Computed values

Crystal, System, Functional, Remark, Intrinsic-atomic-orbital (IAO) charge of Si (ground state) [e]
SiO2 on Si(001) under 1.5% biaxial tension, Si atom (bonded to 1 H at 1.60 Å and 3 Si at 2.35 to 2.36 Å; bonded to the added H; 8.5 Å into the Si from the interface) at interstitial H (charge +1; 8.2 Å into the Si from the interface) in a stack, hybrid DFT (HSE06), one small model of the interface, 0.23